Calculations on rhombohedral InAlO₃ [#161] (+1.5% biaxial strain in the (0001) plane) with SevenNet-l3i5 (machine-learned potential) yield an atomic volume of 10.8 Å^3/atom.

With LAK, we obtain for B2 RuAl [Pm-3m] (at 6 GPa) (remark: without LO-TO splitting) a highest phonon wavenumber at q = 0 (without LO–TO splitting) of 332 cm⁻¹.

Calculations on rhombohedral LaBiFe₂O₆ [#155] (spins ferromagnetic) with LAK yield a magnetic moment of 0.97 μB per atom.

With PBEsol, we obtain for orthorhombic ordered Cd₀.₅Mg₀.₅S₀.₅Se₀.₅ [#25] a theoretical smallest direct gap of 1.579 eV.

With HSEsol, we obtain for cubic ordered GaP₀.₅As₀.₅ [#198] (on the lattice of In2PAs) a theoretical bandgap of 0.00 eV. Experimentally, unstrained GaP0.5As0.5 (alloy, F-43m) has a band gap of 2.05 eV.

With TPSS, we obtain for orthorhombic AuIn₄ [#68] (remark: doubtful: it includes the strain energy of another functional's geometry) a ΔE_f of -0.08 eV/atom.

With PBEsol, we obtain for rhombohedral PbC [#166] a density of states N(E) averaged over approximately E_F ± 0.2 eV of 0.334 states/eV per atom and an average band velocity magnitude at E_F of 7.958 10⁵ m/s.

Calculations on rhombohedral ordered LiTa₀.₅Nb₀.₅O₃ [#146] (-0.75% biaxial strain in the (0001) plane) with PBE yield a cell length a of 5.148 Å, a unit-cell edge length c of 14.02 Å, a theoretical density of 5.941 g/cc, a mean distance to the closest neighbouring atom of 1.934 Å, a shortest center-to-vertex distance in the Nb coordination polyhedron of 1.901 Å and a d_max from Nb to its first coordination shell of 2.120 Å.

With PBE+D3(BJ), we obtain for trigonal InGaAlAs₃ [#156] (+0.75% uniaxial strain along [11-20]) an atomic volume of 24.9 Å^3/atom.

Calculations on trigonal PbHgS₂ [#156] with LDA yield an atomic volume of 28.5 Å^3/atom.

Calculations on monoclinic Ag₅In₄Sn [#8] (+2% biaxial strain in the (010) plane) with PBEsol yield a density of states N(E) averaged over approximately E_F ± 0.2 eV of 0.325 states/eV per atom and a half-trace of the in-plane stress tensor (compression negative) of 1.734 GPa.

With r2SCAN, we obtain for monoclinic ordered Sn₀.₅Si₀.₅O₂ [#3] (remark: doubtful: it includes the strain energy of another functional's geometry) a ΔE_f of -2.23 eV/atom.

Calculations on KScNb2O6 [Amm2] with r2SCAN yield a ΔE_f of -2.82 eV/atom.

With rigid-ion Morse (force field), we obtain for cassiterite (SnO₂) (+0.75% biaxial strain in the (110) plane) (remark: without LO-TO splitting) a highest phonon wavenumber at q = 0 (without LO–TO splitting) of 845 cm⁻¹. As measured, unstrained SnO2 (rutile, P42/mnm) has a highest zone-centre phonon of 776 cm⁻¹ (B2g Raman).

Calculations on trigonal ordered Ge₀.₂₅Si₀.₇₅ [#156] (on the lattice of SnSi3) with GFN1-xTB (tight binding) yield a lowest ω_opt(Γ) (< 0 if imaginary) of 59.35 cm⁻¹.

With PBEsol, we obtain for NaSnIBr2 [P4/mmm] an atomic volume of 39.9 Å^3/atom.

With r2SCAN, we obtain for orthorhombic CuAl₅ [#59] a d_max from Cu to its first coordination shell of 2.836 Å.

With LDA, we obtain for ε-FeSi [P213] a ΔE_f of -0.71 eV/atom. Experimentally, FeSi (P213) has a formation enthalpy of -76.9 kJ/mol, or -0.399 eV/atom (298 K).

Calculations on cubic ordered Ba₀.₅Sr₀.₅ZrO₃ [#225] with LDA yield a bulk modulus B of 176 GPa.

Calculations on trigonal Ga₂AlSb₃ [#156] with PBE yield a theoretical smallest direct gap of 0.271 eV.

Calculations on 24R-SiC with PET-MAD-S 1.6 (machine-learned potential) yield a ΔE_f of -0.34 eV/atom. Experimentally, SiC (phase not stated) has a formation enthalpy of -65.3 kJ/mol (298 K).

With PBEsol, we obtain for hexagonal Sn₆SiO₈ [#186] (-2.4% biaxial strain in the (0001) plane, other dimensions held) (remark: doubtful) a hole effective mass (harmonic mean over directions) of 1.048 m_0.

Calculations on rhombohedral Li₂ZrMoO₆ [#146] with PBE0@PBE yield a theoretical bandgap of 5.22 eV.

With PBEsol, we obtain for orthorhombic ordered Mg₀.₅Cd₀.₅ScV [#65] (+1.6% biaxial strain in the (001) plane) a density of states N(E) averaged over approximately E_F ± 0.2 eV of 0.621 states/eV per atom, a total energy per atom referenced to zero strain of 1.875 meV atom⁻¹ and a half-trace of the in-plane stress tensor (compression negative) of 1.073 GPa.